First-principles data

Q: What does DFT (PBEsol) give for K2O7Zn6 (P4_2/mnm) ((100) in-plane biaxial strain of -1.5%)?
A: The E_strain is 1.784 meV/atom and the mean in-plane stress (negative in compression) is -2.222 GPa.